Simulation summary

[DFT-r2SCAN] dititanium nitride (P4₂/mnm), Ni diffusion by exchange with a vacancy, substitutional on the Ti site, paired with V_Ti (remark: not checked against measurements; activation energies built on it missed their lab check): migration barrier (in all three dimensions) = 2.38 eV, top of the highest hop in which the guest moves (above the lowest guest-vacancy pair) = 1.37 eV
[DFT-r2SCAN] inverse spinel dizinc stannate (P4₁22), Pb on the Sn site (Pb_Sn): distance from the Pb atom to its nearest neighbour, O (charge 0) = 2.11 Å, displacement of the Pb atom from the lattice site (charge 0) = 0.05 Å
[r²SCAN + T-matrix and Boltzmann transport] diamond cubic Si (Fd-3m), Y on Si's site, charge -1, Y relaxed off the site, no free-carrier scattering, 1e20 defects/cm³ (remark: this method missed its lab check on dopants that give free carriers; rough, as an atom is too loosely held to be harmonic): lattice thermal conductivity at 300 K (with only the defect's mass change) = 91.4 W/(m K), lattice thermal conductivity at 300 K (with only the defect's force-constant change) = 46.8 W/(m K)
[ωB97M-V/SMD//B3LYP-D4 with no outer waters] aqueous [Ga(C3H2O4)2(H2O)2]⁻, octahedral, singlet, ligand bound by 4 carboxyl O; ligand, in any protonation state: malonate: HOMO energy = -9.980 eV, LUMO energy (may be a diffuse state) = 0.630 eV, continuum solvation energy = -374.4 kJ/mol, dipole moment (about the center of mass) = 15.39 D
[CCSD(T)//PBE0-D3(BJ)] gas-phase reaction WCl2(NH2)4 → WCl2(NH2)3 + NH2 (remark: not checked against measurements): bond dissociation enthalpy at 298 K = 199.9 kJ/mol
[harmonic transition-state theory on r²SCAN+rVV10//rev-vdW-DF2] the reaction AlFI2* → AlI2* + F* on Al/Ni-terminated NiAl(110) (remark: the same calculation in rev-vdW-DF2 missed its lab check on barriers): log10 of the backward rate constant in s⁻¹ (300 °C, per site at unit coverages) = 11.8, log10 of the reaction probability per collision from the gas (300 °C) = 0.0
[optB86b-vdW on r²SCAN geometries] elemental ruthenium (P6₃/mmc), Co diffusion by exchange with a vacancy, substitutional on the Ru site, paired with V_Ru: magnetic moment of Co (at the transition state) = 0.0 μB
[ωB97X-D3(BJ)] complex of SiH₃SiCl₃ with HN(CH₃)₂ resulting from gas-phase silyl group transfer between SiH₃N(CH₃)₂ and SiHCl₃, singlet state: Si-N distance (bond that the reaction breaks) = 2.90 Å, Si-N Mayer bond order (bond that the reaction breaks) = 0.05, H-Si distance (bond that the reaction breaks) = 2.93 Å, H-Si Mayer bond order (bond that the reaction breaks) = 0.00, Si-Si distance (bond that the reaction forms) = 2.31 Å, Si-Si Mayer bond order (bond that the reaction forms) = 0.92